hexagonal Ni2Si was studied in revTPSS, where its N(E) within ~0.2 eV of EF equals 0.569 states/eV per atom.
Within r2SCAN+SOC, TaWMo4CuIr (space group Pmm2) (+3% biaxial strain in (010), no Poisson relaxation) (remark: doubtful: the average over energy may be far from the value at the Fermi level itself, and can even change the other way) is found to have a N(E) within ~0.2 eV of EF of 1.048 states/eV per atom.
Within r2SCAN, Ta6FeSb2 (space group P-62m) is found to have a N(E) within ~0.2 eV of EF of 0.552 states/eV per atom, a shear modulus (VRH average) of 74.36 GPa, a Hill-averaged Young's modulus of 198.0 GPa, a C11 of 311.4 GPa, a C12 of 161.2 GPa and a C13 of 139.5 GPa.
TiNiZn5 (space group P4/mmm) (biaxially strained by +0.8% in the (001) plane) was studied in WC, where its N(E) within ~0.2 eV of EF equals 0.451 states/eV per atom.
Ti2Mo2CN (space group Imm2) (biaxially strained by -4.5% in the (100) plane) was studied in SCAN, where its N(E) within ~0.2 eV of EF equals 0.672 states/eV per atom.
CoSn2 (space group I4/mcm) was studied in HSE06, where its N(E) within ~0.2 eV of EF equals 0.244 states/eV per atom.
Within PBEsol+SOC, MoSi (space group P213) is found to have a N(E) within ~0.2 eV of EF of 0.683 states/eV per atom.
In4SbSe3 (space group I4/mmm) (+1% biaxial strain in (001), no Poisson relaxation) was studied in LDA, where its N(E) within ~0.2 eV of EF equals 0.374 states/eV per atom.